First-principles data

compound, method, remark, result
homogeneous gas reaction in which InCl3 and Al(C2H5)3 swap ligands to yield In(C2H5)Cl2 and Al(C2H5)2Cl, ωB97M-V//ωB97X-D3(BJ), not checked against measurements, molar reaction enthalpy ΔrH at T = 298 K -79.0 kJ/mol; ΔGr at 1 bar and 100 °C -85.3 kJ/mol; ΔGr at 1 bar and 200 °C -87.0 kJ/mol; ΔGr at 1 bar and 300 °C -88.7 kJ/mol; ΔGr at 1 bar and 400 °C -90.4 kJ/mol
the gas-phase reaction Zn(C2H5)Cl → ZnHCl + C2H4, PBE0-D3(BJ), not checked against measurements, "enthalpy change for the reaction at 298 K 120.8 kJ/mol; reaction entropy change, ΔSr, at 298 K and 1 bar 133 J/(mol K)"
vapor-phase conversion of Ru(CO)3 into RuHI(CO)3 via HI oxidative addition, ωB97M-V//ωB97X-D3(BJ), this method missed its lab check on transition metals' reaction enthalpies, molar reaction enthalpy ΔrH at T = 298 K -246.8 kJ/mol; ΔGr at 1 bar and 100 °C -189.4 kJ/mol; ΔGr at 1 bar and 200 °C -173.5 kJ/mol; ΔGr at 1 bar and 300 °C -157.6 kJ/mol; ΔGr at 1 bar and 400 °C -141.6 kJ/mol
homogeneous gas reaction in which IrCl3 and Al(CH3)3 swap ligands to yield Ir(CH3)Cl2 and Al(CH3)2Cl, PW6B95-D3(BJ)//ωB97X-D3(BJ), not checked against measurements; strong spin-orbit coupling is left out, molar reaction enthalpy ΔrH at T = 298 K -161.2 kJ/mol